Task: estimate the PBEsol result for Co3Pd [P-6m2].
Answer: enthalpy of formation 0.09 eV atom⁻¹

Q: What does r²SCAN give for hexagonal MgZrS2 [P6_3/mmc, no. 194]?
A: The enthalpy of formation is -1.70 eV atom⁻¹.

Q: What does PBEsol give for tetragonal MnZnCu2Te4 [P-42m, no. 111] (remark: not the ground state)?
A: The enthalpy of formation is -0.11 eV atom⁻¹.

Q: What does PBEsol+D3(BJ) give for cubic NpS [Pm-3m, no. 221]?
A: The enthalpy of formation is -0.93 eV atom⁻¹.